MgAgZn2 in I-4m2, (100) surface, 6.1 Å film
functional: r²SCAN+D3(BJ)
calculated E<sub>gap</sub>: 0.0 eV

InAl2NAs2, (11-20) film, about 8 Å thick (on the ordered crystal's own axes)
functional: HSE06 hybrid DFT
remark: doubtful: the k-points may have missed a band edge, or a crossing of bands
E<sub>vac</sub> − E<sub>VBM</sub>: 5.8 eV

NbW<sub>2</sub>S<sub>3</sub>Te<sub>3</sub> in Cm, two-dimensional (2D) nanosheet, 3 layers
functional: rVV10
DOS near E<sub>F</sub> (about ±0.2 eV): 0.442 states/eV per atom

CaNiPt3O8 in R-3m, neutral O vacancy (next to 1 Ni and 2 Pt), 26-atom cell
functional: r2SCAN meta-GGA
net magnetic moment of the simulation cell (spin only): 4 μB
maximum site-projected spin moment: 1.699 μB